Simulation summary

Crystal	Space group	Case	Functional	Size of cubic forces relative to harmonic forces in per cent for classical thermal motion	Percentage share of four-phonon interactions in the scattering of heat-conducting phonons	off-diagonal contribution to lattice thermal conductivity in percent
Au2SeS	Cm, #8	at 300 K	r2SCAN+rVV10	18	13	0.00